When trigonal Ge1 Mg1 O6 Te1 in P-31c is calculated with r2SCAN+rVV10, the electron effective mass is 0.40 m_e.